Calculated properties

Calculations on a surface S atom (bonded to 3 Zn, and to Hf of the adsorbate; 1.7 Å below the adsorbate-free surface's top heavy atom) beside the adsorbed product of the step S-H* + HfCl4 → S-HfCl3* + HCl on zinc-blende ZnS(110), with one H2S for each top Zn, a third of them split into SH and H (θ = 0.82 nm⁻²) with r2SCAN+rVV10 (remark: the surface is metastable, as it has a lower form; the product may have lower forms) yield a shortest S-Zn bond distance of 2.35 Å, a longest S-Zn bond distance of 2.38 Å and a length of the S-Hf bond to the adsorbed species of 2.77 Å.